Simulation summary

Q: What does r²SCAN give for Ti4CN3 (Pm-3m) (remark: doubtful: it includes the strain energy of another functional's geometry)?
A: The energy of mixing from TiC and TiN in the Fm-3m structure is -24.32 meV/atom.